DFT results

PaIr3 (Pm-3m) by r2SCAN → average QTAIM charge of Pa 1.79 e, average QTAIM charge of Ir -0.60 e
Sc₂HfNi₃ (No. 65) by r2SCAN → average QTAIM charge of Sc 1.50 e, average QTAIM charge of Hf 1.41 e, average QTAIM charge of Ni -1.47 e